When InSbO$_{4}$ (space group P2/c, No. 13) is calculated with DD-r2SCANH with spin-orbit coupling, the theoretical bandgap is 4.01 eV. When LiMgPdSn (space group F$\bar{4}$3m, No. 216) is calculated with r2SCAN+rVV10, the theoretical bandgap is 0.00 eV.